Computed values

MgZn5S2Se2Te2 (P1, No. 1) by HSE06 (remark: doubtful: it includes the strain energy of another functional's geometry) -> alloy formation enthalpy from the Cm parent compounds Zn3SSeTe and Mg3SSeTe 15.48 meV per atom